Simulation summary

[TASK on r2SCAN geometries] Zn2SnO4 (P4122) with Sb on 25% of the Sn sites (3.1×10²¹ cm⁻³), periodic array of neutral dopants, at the undoped r2SCAN lattice, no spin-orbit coupling (remark: not checked against measurements): ΔEV on doping (host-core aligned) = -0.070 eV, spectral weight PKm(k) of the valence band edge state = 99 %, antimony character of the valence band edge = 0.2 %, host-core-aligned shift of the conduction band minimum (CBM) with doping = -0.419 eV, spectral weight retained by the conduction band edge = 93 %, projection of the CBM state onto Sb = 15 %
[TASK on r2SCAN geometries] rutile GeO2 (P42/mnm) containing 2.2×10²¹ cm⁻³ substitutional Hf on Ge sites (6.25% site fraction), periodic array of neutral dopants, at the undoped r2SCAN lattice, no spin-orbit coupling (remark: not checked against measurements): ΔEV on doping (host-core aligned) = -0.028 eV, spectral weight PKm(k) of the valence band edge state = 99 %, hafnium character of the valence band edge = 0.1 %, host-core-aligned shift of the conduction band minimum (CBM) with doping = 0.292 eV, spectral weight retained by the conduction band edge = 91 %, projection of the CBM state onto Hf = 0.8 %
[LAK on r2SCAN geometries] GaAlAs2 (P-4m2) at a substitutional Be doping level of 1.4×10²¹/cm³ (12.5% of Al positions), ordered alloy, periodic array of neutral dopants, at the undoped r2SCAN lattice, no spin-orbit coupling (remark: not checked against measurements): ΔEV on doping (host-core aligned) = 0.141 eV, spectral weight PKm(k) of the valence band edge state = 99 %, beryllium character of the valence band edge = 1.4 %, host-core-aligned shift of the conduction band minimum (CBM) with doping = 0.070 eV, spectral weight retained by the conduction band edge = 100 %, projection of the CBM state onto Be = 0.6 %
[r2SCAN on r2SCAN+rVV10 geometries] substitutionally doped 2H-WS2 (P63/mmc, Cl on S, site fraction 6.25%, N_Cl = 2.3×10²¹ cm⁻³), bulk layered crystal, periodic array of neutral dopants, at the undoped r2SCAN+rVV10 lattice, site symmetry 3m, no spin-orbit coupling (remark: not checked against measurements; another form is close in energy, and other methods may prefer it): ΔEV on doping (host-core aligned) = -0.071 eV, spectral weight PKm(k) of the valence band edge state = 97 %, chlorine character of the valence band edge = 0.5 %, host-core-aligned shift of the conduction band minimum (CBM) with doping = -0.217 eV, spectral weight retained by the conduction band edge = 82 %, projection of the CBM state onto Cl = 4.3 %
[r²SCAN] Si3Ge (P-4m2) at a substitutional Tl doping level of 1.5×10²¹/cm³ (12.5% of Ge positions), ordered alloy, periodic array of neutral dopants, at the undoped r2SCAN lattice, no spin-orbit coupling (remark: not checked against measurements): ΔEV on doping (host-core aligned) = 0.343 eV, spectral weight PKm(k) of the valence band edge state = 82 %, thallium character of the valence band edge = 11 %, host-core-aligned shift of the conduction band minimum (CBM) with doping = 0.062 eV, spectral weight retained by the conduction band edge = 95 %, projection of the CBM state onto Tl = 6.7 %
[HSE06 on r2SCAN geometries] Bi-substituted Si3Ge (P-4m2, 3.12% of Ge atoms replaced, dopant density 3.8×10²⁰ cm⁻³), ordered alloy, periodic array of neutral dopants, at the undoped r2SCAN lattice, no spin-orbit coupling (remark: not checked against measurements): ΔEV on doping (host-core aligned) = -0.012 eV, spectral weight PKm(k) of the valence band edge state = 100 %, bismuth character of the valence band edge = 1.4 %, host-core-aligned shift of the conduction band minimum (CBM) with doping = -0.157 eV, spectral weight retained by the conduction band edge = 87 %, projection of the CBM state onto Bi = 8.2 %
[TASK on r2SCAN geometries] cubic BN (F-43m) with O at 6.25% of the N positions and a dopant density of 5.3 × 10²¹ /cm³, periodic array of neutral dopants, at the undoped r2SCAN lattice, no spin-orbit coupling (remark: not checked against measurements): ΔEV on doping (host-core aligned) = -0.253 eV, spectral weight PKm(k) of the valence band edge state = 97 %, oxygen character of the valence band edge = 3.7 %, host-core-aligned shift of the conduction band minimum (CBM) with doping = -0.227 eV, spectral weight retained by the conduction band edge = 98 %, projection of the CBM state onto O = 3.1 %
[r²SCAN] Be-doped Si (Fd-3m, 7.7×10²⁰ cm⁻³, 1.56 at.% substitutional Be), periodic array of neutral dopants, at the undoped r2SCAN lattice, no spin-orbit coupling (remark: not checked against measurements): ΔEV on doping (host-core aligned) = 0.212 eV, spectral weight PKm(k) of the valence band edge state = 91 %, beryllium character of the valence band edge = 5.2 %, host-core-aligned shift of the conduction band minimum (CBM) with doping = 0.101 eV, spectral weight retained by the conduction band edge = 99 %, projection of the CBM state onto Be = 0.5 %